Calculations on a V_Ag^{×} center (next to 8 Ag and 4 Au) in orthorhombic Au2Ag7InSn2 [Amm2] (36-site supercell, all Δμ = 0 relative to the elemental phases) with vdW-DF3-opt1 (remark: doubtful: it includes the strain energy of another functional's geometry) yield a defect formation energy of 1.0 eV.
Calculations on a neutral Al vacancy (site 2 of 3) in Sr2Pt3AgAl4 [P-4m2] (30-atom cell, from the pure elements) with PBEsol yield a defect formation energy of 2.1 eV.